| compound | system | functional | remark | shortest edge of the pseudocubic cell [Å] | middle edge of the pseudocubic cell [Å] | longest edge of the pseudocubic cell [Å] |
|---|---|---|---|---|---|---|
| monoclinic (P21/c) ZrO2 where Al and Gd occupy 3.12% and 3.12% of the cation sites and compensating vacancies occupy 1.56% of the O sites | relaxed lattice parameters and positions (zero stress), one Zr30AlGdO63 SQS, no configurational averaging | r2SCAN+rVV10 | not checked against measurements | 5.141 | 5.223 | 5.281 |